DFT results

Ti2AlC MAX phase (space group P6_3/mmc, #194); r2SCAN; temperature coefficient of resistivity at 300 K: 0.45 % per K; 77 K resistivity: 0.66 μΩ·cm; 8 nm wire resistivity at 300 K along the best of three axes: 17 μΩ·cm; 300 K current-weighted mean free path of conduction electrons: 16 nm; Drude lifetime τD at T = 300 K: 28 fs; electronic thermal conductivity from the Wiedemann–Franz law at 300 K: 65 W m⁻¹ K⁻¹
rhombohedral Ca3Ag2Al7 (space group R-3m, #166); r2SCAN; temperature coefficient of resistivity at 300 K: 0.38 % per K; 77 K resistivity: 2.1 μΩ·cm; 8 nm wire resistivity at 300 K along the best of three axes: 26 μΩ·cm; 300 K current-weighted mean free path of conduction electrons: 9.8 nm; Drude lifetime τD at T = 300 K: 13 fs; electronic thermal conductivity from the Wiedemann–Franz law at 300 K: 43 W m⁻¹ K⁻¹